Compound, System, Method, Remark, Cu 2p3/2 relative binding energy (substrate line set to zero) [eV]
"bare, unpassivated (111) Cu2O", "surface Cu atom (bonded to O, and to Cl of the adsorbate; 0.6 Å below the adsorbate-free surface's top heavy atom) beside reacted SiH2Cl2 (split into ClH2Si (on Cu and O) and Cl (on Cu)), surface coverage 0.81 nm⁻²", HSE06 ΔSCF on r²SCAN+rVV10 geometries, "its lab check passed, but had no case like this; another termination may be more stable; the surface is metastable, as it has a lower form; includes a rearrangement of the slab; other products may be lower; less sure for a transition metal in a compound", 0.39